Simulation summary

Within r2SCAN+rVV10, a substrate-free HfO2 film 4 cation layers thick, cut parallel to the (001) plane of the monoclinic P21/c crystal (in-plane cell optimized, areas taken as A0 (as cut), no surface passivation) (remark: not checked against measurements; the film left that phase as it relaxed, and what it became depends on the search) is found to have a lower principal in-plane strain from the bulk's lattice (positive if tensile) of -8.52 %, a higher principal in-plane strain from the bulk's lattice (positive if tensile) of 6.68 % and an energy gained by relaxing the in-plane lattice of 246.8 meV per cation. a substrate-free ZrO2 film with a thickness of 5 cation layers, cut parallel to the (111) plane of the polar Pca21 crystal (polar axis c, in-plane lattice relaxed, with areas as cut, with 1 × (OH⁻ added on the positive face and H⁺ added on the negative face) per 46 Å² cell) was studied in r2SCAN+rVV10 (remark: not checked against measurements), where its lower principal in-plane strain from the bulk's lattice (positive if tensile) equals -2.64 %, its higher principal in-plane strain from the bulk's lattice (positive if tensile) equals -0.25 % and its energy gained by relaxing the in-plane lattice equals 20.0 meV per cation. a substrate-free Hf0.5Zr0.5O2 film with a thickness of 5 cation layers, cut parallel to the (111) plane of the polar Pca21 crystal (polar axis c, Hf and Zr in alternate planes, in-plane lattice relaxed, with areas as cut, bare) was studied in r2SCAN+rVV10 (remark: not checked against measurements), where its lower principal in-plane strain from the bulk's lattice (positive if tensile) equals -1.23 % and its higher principal in-plane strain from the bulk's lattice (positive if tensile) equals -1.06 %.